DFT results

| Crystal | System | Functional | Remark | Result |
|---|---|---|---|---|
| interstitial oxygen in amorphous indium gallium zinc oxide (In:Ga:Zn = 1:2:1) | at a site where it rests at charge 0 as a peroxide ion, with O bonded to Ga at 1.93 Å, Zn at 1.99 Å, and O bonded to Ga at 1.84 Å | HSE06 (relaxed in HSE06) | a learned potential made the glass; not checked against measurements, and a related check on crystals missed; one site in one model | correlation energy U -0.70 eV |
| Ga vacancy near the interface between HfO2 and GaN(0001) | depth 4.2 Å in GaN, interface 2 = N-polar (000-1) GaN meeting HfO2, 4 N nearest neighbours | TASK | one site in one model; the defect moves or rebonds away from this site; includes a wider rearrangement of the stack; the same calculation in HSE06 missed its lab check | effective electron correlation energy, U_eff, of the defect in charge state +2 -0.96 eV |
| self-trapped holes (a peroxide at charge +2) in amorphous Ga-Zn oxide (Ga:Zn = 1:1) | localized within a few Å of an O site at the valence band maximum, originally coordinated by one Ga (1.85 Å) and two Zn (1.92, 2.04 Å) | r2SCAN meta-GGA | a learned potential made the glass; not checked against measurements, and a related check on crystals missed; a single hole may be bound too weakly; one site in one model; a lower form of another sort isn't counted; the holes would rather be in the valence band | correlation energy U -0.28 eV |
| an Al vacancy near the interface of pseudomorphic Al0.5Ga0.5N on GaN(0001) | 4.1 Å into the Al0.5Ga0.5N from interface 1, the Ga face, (0001), of GaN against Al0.5Ga0.5N, at a site bonded to 4 N | HISS | one site in one model; the defect moves or rebonds away from this site; not converged with the cell's size; the same calculation in HSE06 missed its lab check | effective electron correlation energy, U_eff, of the defect in charge state +3 0.91 eV |
| interstitial H near the interface of ZrO2/SiO2 on Si(001) | 2.4 Å into the amorphous ZrO2 from interface 2, the first interface of SiO2 with ZrO2, bonded to 1 O at charge +1, bonded to 2 Zr at charge -1 | HISS | one site in one model; the H stays a proton, with its electrons on the stack's own atoms; not converged with the cell's size; the same calculation in HSE06 missed its lab check | effective electron correlation energy, U_eff, of the defect in charge state 0 -1.12 eV |
| substitutional nitrogen (N_O) near the interface in an amorphous SiO2-on-InGaZnO4 stack, both layers amorphous | z = 5.5 Å into a-SiO2 (z = 0 at interface 1), bonding neighbors: 2 Si | HSE06 hybrid DFT | one site in one model; includes a wider rearrangement of the stack; not converged with the cell's size; an unsure charge correction; this method missed its lab check | effective electron correlation energy, U_eff, of the defect in charge state +4 -0.15 eV; effective electron correlation energy, U_eff, of the defect in charge state +3 0.85 eV; effective electron correlation energy, U_eff, of the defect in charge state +2 0.50 eV |
| N_O near the SiO2/Si3N4 interface | z = 0.3 Å into a-Si3N4 (z = 0 at interface 2), bonding neighbors: 2 Si | TASK | one site in one model; the same calculation in HSE06 missed its lab check | effective electron correlation energy, U_eff, of the defect in charge state 0 1.31 eV |
| Si vacancy near the interface of a SiO2 layer on 4H-SiC(1-100) | 1.0 Å from interface 1 inside the 4H-SiC, coordinated by 3 C and 1 O | HISS | one site in one model; includes a wider rearrangement of the stack; its rebonding leaves an atom further out short of a bond; not converged with the cell's size; the same calculation in HSE06 missed its lab check | effective electron correlation energy, U_eff, of the defect in charge state -3 -0.23 eV |
| interstitial C defect in the near-interface region of an Al2O3/4H-SiC(0001) stack | 0.7 Å into the amorphous Al2O3 from interface 1, the Si face, (0001), of 4H-SiC against Al2O3, bonded to 1 C + 3 Si at charge +2, bonded to 4 Si at charge -2 | HISS | one site in one model; includes a wider rearrangement of the stack; the defect moves or rebonds away from this site; its depth differs with its charge; the same calculation in HSE06 missed its lab check | effective electron correlation energy, U_eff, of the defect in charge state +1 -1.79 eV |
| interstitial H near the interface of Si3N4 on GaN(1-100) | 4.6 Å into the amorphous Si3N4 from interface 2, bonded to 1 N at charge +1, bonded to 1 Si at charge -1 | HSE06 hybrid DFT | one site in one model; this method missed its lab check | effective electron correlation energy, U_eff, of the defect in charge state 0 -4.50 eV |
| interstitial H near the interface of SiO2 on the polar faces of Al0.25Ga0.75N | 4.8 Å into the Al0.25Ga0.75N from interface 2, the N face, (000-1), of Al0.25Ga0.75N against SiO2, bonded to 1 N at charge +1, bonded to 3 Al at charge -1 | r2SCAN meta-GGA | one site in one model; the same calculation in HSE06 missed its lab check | effective electron correlation energy, U_eff, of the defect in charge state 0 -1.89 eV |
| interstitial O in amorphous In2O3 | at a site where it rests at charge 0 as a peroxide ion, with O bonded to In at 2.20 Å, In at 2.49 Å, In at 2.58 Å, In at 2.65 Å, and O bonded to In at 2.21 Å, In at 2.27 Å, In at 2.31 Å | HISS | a learned potential made the glass; not checked against measurements, and a related check on crystals missed; a single hole may be bound too weakly; one site in one model; a lower form of another sort isn't counted | correlation energy U -1.49 eV |
| near-interface N vacancy in Si3N4/Si(111) | z = 1.2 Å into a-Si3N4 (z = 0 at interface 1), bonding neighbors: 3 Si | r2SCAN meta-GGA | one site in one model; the defect moves or rebonds away from this site; the same calculation in HSE06 missed its lab check | effective electron correlation energy, U_eff, of the defect in charge state 0 -1.36 eV |
| interstitial O near the interface of amorphous HfO2 on amorphous InGaZn4O7 | 2.4 Å into the amorphous HfO2 from interface 1, bonded to 3 Hf + 1 O at charge +2, bonded to 4 Hf at charge -2 | HSE06 hybrid DFT | one site in one model; includes a wider rearrangement of the stack; the defect moves or rebonds away from this site; not converged with the cell's size; this method missed its lab check | effective electron correlation energy, U_eff, of the defect in charge state -1 -1.64 eV |
| interstitial oxygen in amorphous indium gallium zinc oxide (In:Ga:Zn = 2:1:1) | site where it relaxes to a peroxide ion in the 0 charge state, with one O coordinated to In at 2.12 and 2.22 Å and the other to Zn at 2.01 Å and In at 2.16 Å | r2SCAN meta-GGA | a learned potential made the glass; not checked against measurements, and a related check on crystals missed; a single hole may be bound too weakly; one site in one model | correlation energy U -0.51 eV |
| a Ge vacancy near the interface of HfO2/SiO2 on Si0.5Ge0.5(001) strained to Si | 1.7 Å into the Si0.5Ge0.5 from interface 1, the upper (001) face of Si0.5Ge0.5 against SiO2, at a site bonded to 4 Si | r2SCAN meta-GGA | one site in one model; a nearby site is lower; a lower state of another sort isn't counted; includes a wider rearrangement of the stack; not converged with the cell's size; the same calculation in HSE06 missed its lab check | effective electron correlation energy, U_eff, of the defect in charge state -1 0.47 eV |
| gallium vacancy near the interface of Al2O3 with the As-terminated (001) surface of In0.5Ga0.5As | interface 2 (lower, As-terminated In0.5Ga0.5As (001) vs Al2O3), 2.4 Å into In0.5Ga0.5As, site with 4 As bonds | HSE06 hybrid DFT | one site in one model; the defect moves or rebonds away from this site; not converged with the cell's size; this method missed its lab check | effective electron correlation energy, U_eff, of the defect in charge state +2 -1.34 eV; effective electron correlation energy, U_eff, of the defect in charge state +1 1.85 eV; effective electron correlation energy, U_eff, of the defect in charge state 0 -0.59 eV; effective electron correlation energy, U_eff, of the defect in charge state -1 0.96 eV; effective electron correlation energy, U_eff, of the defect in charge state -2 -0.74 eV |
| near-interface In_As in the HfO2/In-terminated InAs(001) system | 8.2 Å from interface 1 toward the InAs bulk, top cation-terminated (001) InAs/HfO2 boundary, bonds to 4 In | r2SCAN meta-GGA | one site in one model; the same calculation in HSE06 missed its lab check | effective electron correlation energy, U_eff, of the defect in charge state 0 0.30 eV; effective electron correlation energy, U_eff, of the defect in charge state -1 0.33 eV |
| interstitial H near the Ge(001)/Al2O3 interface | 2.2 Å into the Ge from interface 2, the lower (001) face of Ge against Al2O3, bonded to 1 O at charge +1, bonded to 1 Ge at charge -1 | TASK | one site in one model; its depth differs with its charge; the same calculation in HSE06 missed its lab check | effective electron correlation energy, U_eff, of the defect in charge state 0 -1.10 eV |
| near-interfacial O_i defect in an a-Al2O3/a-SiO2 stack | d = 0.9 Å from interface 2 into a-Al2O3, bonding: 4 Al (q = +2), 4 Al (q = -2) | r2SCAN meta-GGA | one site in one model; the defect moves or rebonds away from this site; a charge may be bound only by the small cell; the same calculation in HSE06 missed its lab check | effective electron correlation energy, U_eff, of the defect in charge state -1 -0.02 eV |
| an interstitial O2 molecule in amorphous In-Zn oxide (In:Zn = 1:1) | mean over sites beside voids | r2SCAN meta-GGA | a learned potential made the glass; not checked against measurements, and a related check on crystals missed | correlation energy U 0.15 eV |
| Si monovacancy near the interface between HfO2 and Si(001) | in Si, 1.7 Å from interface 1 (upper Si(001) face in contact with HfO2), site coordinated by 4 Si | r2SCAN meta-GGA | one site in one model; the defect moves or rebonds away from this site; includes a wider rearrangement of the stack; the carrier is trapped on other atoms nearby; not converged with the cell's size; the same calculation in HSE06 missed its lab check | effective electron correlation energy, U_eff, of the defect in charge state -1 -0.17 eV |
| gallium on the silicon site near the interface of SiO2 on polar-face GaN | 2.0 Å inside the a-SiO2 layer, measured from interface 2 with the N-face (000-1) of GaN, site bonded to 1 N atoms and 3 O atoms | HISS | one site in one model; involves a charge at which the stack's own anions bond to each other; the same calculation in HSE06 missed its lab check | effective electron correlation energy, U_eff, of the defect in charge state 0 1.16 eV |
| interstitial Cl near the interface of HfO2/SiO2 on Si(001) (model 2) | 1.7 Å into the amorphous SiO2 from interface 4, the lower (001) face of Si against SiO2, bonded to 1 Si at charge +1, bonded to 1 Hf + 1 Si at charge -1 | TASK | one site in one model; its rebonding leaves an atom further out short of a bond; not converged with the cell's size; its depth differs with its charge; the same calculation in HSE06 missed its lab check | effective electron correlation energy, U_eff, of the defect in charge state 0 0.73 eV |
| O_i in a-In-Zn-O (In:Zn = 5:1) | where it rests as peroxide at charge 0, bond lengths O–Zn 2.02, 2.04 Å and O–In 2.26 Å on one end, O–In 2.14, 2.15 Å on the other | HSE06 (relaxed in HSE06) | a learned potential made the glass; not checked against measurements, and a related check on crystals missed; one site in one model; includes a lasting rearrangement of the glass | correlation energy U 0.46 eV |
| In on P's site near the interface of pseudomorphic In0.5Ga0.5As on InP(001) | 5.2 Å into the InP from interface 1, at a site bonded to 4 In | HSE06 hybrid DFT | one site in one model; this method missed its lab check | effective electron correlation energy, U_eff, of the defect in charge state 0 0.33 eV; effective electron correlation energy, U_eff, of the defect in charge state -1 0.41 eV |
| O monovacancy near the interface of SnO(001) capped with amorphous Al2O3 | z = 1.5 Å into a-Al2O3 (z = 0 at interface 2), bonding neighbors: 3 Al | HSE06+D3(BJ) | one site in one model; a lower structure may be missing; this method missed its lab check | effective electron correlation energy, U_eff, of the defect in charge state +1 -0.14 eV |
| near-interfacial O_i defect in an a-HfO2/a-Al2O3 stack | a-Al2O3 side, 5.5 Å from interface 1, nearest neighbors 1 Al and 1 O (q = +1), 3 Al (q = -2) | HISS | one site in one model; not converged with the cell's size; the same calculation in HSE06 missed its lab check | effective electron correlation energy, U_eff, of the defect in charge state -1 -0.21 eV |
| La on Si's site near the interface of Si4O5N2 on Si(001) | 1.5 Å into the amorphous Si4O5N2 from interface 2, at a site bonded to 1 N + 3 O | HISS | one site in one model; the same calculation in HSE06 missed its lab check | effective electron correlation energy, U_eff, of the defect in charge state 0 0.97 eV |
| near-interfacial O_i defect in an a-HfO2/a-InGaZnO4 stack | 3.8 Å into amorphous HfO2 from interface 1, bonded to 3 Hf at charge +2 and to 1 Ga + 2 Hf + 1 In at charge -2 | r2SCAN meta-GGA | one site in one model; the defect moves or rebonds away from this site; its depth differs with its charge; the same calculation in HSE06 missed its lab check | effective electron correlation energy, U_eff, of the defect in charge state -1 -1.54 eV |
| interstitial H near the interface of amorphous Al2O3 on ZnO(11-20) | 1.8 Å inside a-Al2O3 from interface 1, coordinated by 1 O (q = +1) or 1 Al (q = -1) | TASK | one site in one model; not converged with the cell's size; the same calculation in HSE06 missed its lab check | effective electron correlation energy, U_eff, of the defect in charge state 0 -4.22 eV |
| interstitial oxygen in amorphous indium gallium zinc oxide (In:Ga:Zn = 1:1:2) | site hosting a peroxide anion at net defect charge 0, cation–O distances 1.89 and 1.97 Å (both Ga) for one atom, 2.10 Å (Zn) and 2.14 Å (In) for the other | r2SCAN meta-GGA | a learned potential made the glass; not checked against measurements, and a related check on crystals missed; a single hole may be bound too weakly; one site in one model; includes a lasting rearrangement of the glass; a lower form of another sort isn't counted; the holes would rather be in the valence band | correlation energy U -0.67 eV |